{"compound": "thermal ALD of MoSi2 on Si-terminated tetragonal MoSi2(112) from Mo(N(CH3)2)4, then Si3H8", "system": "doses: 10 Pa for 2 s then 100 Pa for 10 s, with 5 s purges", "method": "a mean-field microkinetic model on rev-vdW-DF2 (worse than guessing on published processes)", "remark": "this model missed its lab check; growth from the precursor alone may be false; the model has no sink for the precursor's carbon, so any that stays limits growth; saturation is unsure, as dense layers rebuild the surface; unlimited, CVD-like growth from an endless supply of gas, with solid Mo2C favoured", "net per-cycle Mo growth at 300 °C [atoms/nm²]": 150, "net per-cycle Si growth at 300 °C [atoms/nm²]": 300, "net per-cycle Mo growth at 400 °C [atoms/nm²]": 2900, "net per-cycle Si growth at 400 °C [atoms/nm²]": 5800}
{"compound": "thermal ALD of Mo3Si on Si-terminated Mo3Si(110) from MoOCl4, then SiH4, then H2", "system": "doses: 10 Pa for 2 s then 100 Pa for 10 s then 100 Pa for 10 s, with 5 s purges", "method": "a mean-field microkinetic model on rev-vdW-DF2 (worse than guessing on published processes)", "remark": "this model missed its lab check; some by-products' volatility is assumed; saturation is unsure, as dense layers rebuild the surface; by-products leave only because the model's crowding weakens their binding; self-limited growth, off the film's composition; the amount may depend on the film's assumed reach", "net per-cycle Mo growth at 300 °C [atoms/nm²]": 2.2, "net per-cycle Si growth at 300 °C [atoms/nm²]": 4.4, "net per-cycle Mo growth at 400 °C [atoms/nm²]": 4.4, "net per-cycle Si growth at 400 °C [atoms/nm²]": 8.8}
{"compound": "thermal ALD cycle Mo(C6H6)(CO)3/purge/O2/purge/H2/purge for Mo growth on Mo(110)", "system": "doses: 10 Pa for 2 s then 100 Pa for 10 s then 100 Pa for 10 s, with 5 s purges", "method": "a mean-field microkinetic model on RPBE//rev-vdW-DF2 (worse than guessing on published processes)", "remark": "this model missed its lab check; the model has no sink for the precursor's carbon, so any that stays limits growth; saturation is unsure, as dense layers rebuild the surface; unlimited, CVD-like growth from an endless supply of gas, with solid Mo2C favoured; the precursor alone deposits more if its residues can form a compound", "net per-cycle Mo growth at 300 °C [atoms/nm²]": 640, "net per-cycle Mo growth at 400 °C [atoms/nm²]": 120}